With transition-state theory on rev-vdW-DF2//r2SCAN+rVV10, we obtain for the reaction O-ZrCl3* + H2O → O-ZrCl2(OH)* + HCl (co-reactant's ligand exchange; following O-H* + ZrCl4 → O-ZrCl3* + HCl; the grafted Zr is bonded to one O and one OH of the surface) on α-cristobalite SiO2(101) terminated by 4.9 non-geminal single silanol groups per nm² (1.63 nm² supercell) (remark: r2SCAN+rVV10 missed its lab check on barriers; the products lie above the transition state) a log10(rate/s⁻¹) per free site from the gas at 1 Torr, 200 °C of 3.0, a log10(rate/s⁻¹) per free site from the gas at 1 Torr, 300 °C of 3.0, a log10(rate/s⁻¹) per free site from the gas at 1 Torr, 400 °C of 3.0, a log10[k(100 °C)/s⁻¹], starting from the adsorbed state of 2.7, a log10[k(200 °C)/s⁻¹], starting from the adsorbed state of 5.0 and a log10[k(300 °C)/s⁻¹], starting from the adsorbed state of 6.6. With transition-state theory on RPBE//r2SCAN+rVV10, we obtain for the etch step (*Si)2(*SiCl)Si• + CF4(g) → (*Si)2(*SiCl)SiF + CF3(g) (the dangling bond taking F from CF4) on (100) silicon with a 2×1 dimer reconstruction and every dimer atom singly Cl-terminated (cell area 1.18 nm²) (remark: r2SCAN+rVV10 missed its lab check on barriers; semilocal DFT tends to lower or remove radicals' barriers) a log10(r/s⁻¹) for barrier crossing per vacant site from the gas at 1 Torr and 25 °C of -16.7, a log10(r/s⁻¹) for barrier crossing per vacant site from the gas at 1 Torr and 250 °C of -8.0 and a log10(r/s⁻¹) for barrier crossing per vacant site from the gas at 1 Torr and 600 °C of -3.1. Calculations on the reaction Si2H6(g) + H* → SiH3* + SiH4(g) (exchange with a surface group; the molecule's Si atom gives one of its own H atoms to the leaving group, and takes the surface's) at a surface Ge atom next to Si on hydrogen-covered silicon (001) 2×1 surface (2.36 nm² supercell) with transition-state theory on RPBE//r2SCAN+rVV10 (remark: not checked against measurements; a higher saddle may lie on the way) yield a log10(rate/s⁻¹) per free site from the gas at 1 Torr, 400 °C of -11.3, a log10(rate/s⁻¹) per free site from the gas at 1 Torr, 600 °C of -7.9, a log10(rate/s⁻¹) per free site from the gas at 1 Torr, 800 °C of -5.8 and a log10(rate/s⁻¹) per free site from the gas at 1 Torr, 1000 °C of -4.3. Calculations on the reaction O-GaEt2* + H2O → O-GaEt(OH)* + C2H6 (co-reactant's ligand exchange; following O-H* + GaEt3 → O-GaEt2* + C2H6; the grafted Ga is bonded to one O and one OH of the surface) on hydroxylated β-Ga2O3(010) with a terminal-OH coverage of 5.8 per nm² and a bridging-OH coverage of 5.8 per nm² (1.37 nm² supercell) with transition-state theory on HSE06-D3(BJ)//r2SCAN+rVV10 (remark: r2SCAN+rVV10 missed its lab check on barriers; a higher saddle may lie on the way; a lower path may exist; the barrier may be largely the molecule's release from another site) yield a log10(rate/s⁻¹) per free site from the gas at 1 Torr, 100 °C of -7.0, a log10(rate/s⁻¹) per free site from the gas at 1 Torr, 200 °C of -5.1, a log10(rate/s⁻¹) per free site from the gas at 1 Torr, 300 °C of -3.9, a log10(rate/s⁻¹) per free site from the gas at 1 Torr, 400 °C of -3.0, a log10[k(100 °C)/s⁻¹], starting from the adsorbed state of -5.3 and a log10[k(200 °C)/s⁻¹], starting from the adsorbed state of -1.5. Calculations on the reaction PH3(g) + H* → PH2* + H2(g) (exchange with a surface group; the two bonds swap partners) at a surface Ge atom on hydrogen-covered germanium (001) 2×1 surface (2.56 nm² supercell) with transition-state theory on r2SCAN+rVV10 (remark: not checked against measurements) yield a log10(rate/s⁻¹) per free site from the gas at 1 Torr, 300 °C of -13.3, a log10(rate/s⁻¹) per free site from the gas at 1 Torr, 400 °C of -10.8, a log10(rate/s⁻¹) per free site from the gas at 1 Torr, 500 °C of -9.0, a log10[k(300 °C)/s⁻¹], starting from the adsorbed state of -5.5 and a log10[k(400 °C)/s⁻¹], starting from the adsorbed state of -2.9. Calculations on the etch step (*N)2(*NH)Si(OH) + H2O(g) → (*N)(*NH)Si(OH)2 + *NH (H2O breaking the Si-N back bond (to *N)) on β-Si3N4(0001) with 6.0 OH and 6.0 NH per nm² (1.50 nm² cell) with transition-state theory on RPBE//r2SCAN+rVV10 (remark: r2SCAN+rVV10 missed its lab check on barriers; the surface is metastable, as it has a lower form) yield a log10(r/s⁻¹) for barrier crossing per vacant site from the gas at 1 Torr and 25 °C of -30.5, a log10(r/s⁻¹) for barrier crossing per vacant site from the gas at 1 Torr and 250 °C of -16.7, a log10(r/s⁻¹) for barrier crossing per vacant site from the gas at 1 Torr and 600 °C of -9.3 and a log base 10 of the per-second reaction rate constant of the adsorbed species at 25 °C of -22.6. Calculations on the reaction AlCH3(g) + H* → AlH(CH3)* (insertion in a surface bond) at a surface Si atom at a step's edge on hydrogen-covered (000-1) face of 4H-SiC with bilayer-high surface steps (2.62 nm² supercell) with transition-state theory on r2SCAN+rVV10 (remark: not checked against measurements) yield a log10(rate/s⁻¹) per free site from the gas at 1 Torr, 1100 °C of -0.1, a log10(rate/s⁻¹) per free site from the gas at 1 Torr, 1350 °C of 0.4, a log10(rate/s⁻¹) per free site from the gas at 1 Torr, 1600 °C of 0.8, a log10[k(1100 °C)/s⁻¹], starting from the adsorbed state of 7.9 and a log10[k(1350 °C)/s⁻¹], starting from the adsorbed state of 8.5. With transition-state theory on RPBE//r2SCAN+rVV10, we obtain for the ligand transfer F* + SiCl4 → Cl* + SiFCl3, which hands Cl to a top Zn atom (originally bonded to 4 F and 1 O) on fluorinated wurtzite ZnO(10-10), with 11.9 F per nm² (1.34 nm² cell) (remark: r2SCAN+rVV10 missed its lab check on barriers; the surface is metastable, as it has a lower form) a log10(rate/s⁻¹) per free site, from the gas at 1 Torr and 150 °C of -14.7, a log10(rate/s⁻¹) per free site, from the gas at 1 Torr and 250 °C of -11.7 and a log10(rate/s⁻¹) per free site, from the gas at 1 Torr and 350 °C of -9.6. Calculations on the reaction O-HfI3* + H2O → O-HfI2(OH)* + HI (co-reactant's ligand exchange; following O-H* + HfI4 → O-HfI3* + HI; the grafted Hf is bonded to two O and one OH of the surface) on hydroxylated monoclinic-phase HfO2 (-111), OH site density 2.3 per nm² terminal plus 2.3 per nm² bridging (1.31 nm² supercell) with transition-state theory on RPBE//r2SCAN+rVV10 (remark: r2SCAN+rVV10 missed its lab check on barriers; the barrier may be largely the molecule's release from another site; the products lie above the transition state) yield a log10(rate/s⁻¹) per free site from the gas at 1 Torr, 400 °C of 0.3, a log10[k(100 °C)/s⁻¹], starting from the adsorbed state of -2.6, a log10[k(200 °C)/s⁻¹], starting from the adsorbed state of 0.8, a log10[k(300 °C)/s⁻¹], starting from the adsorbed state of 3.1 and a log10[k(400 °C)/s⁻¹], starting from the adsorbed state of 4.7.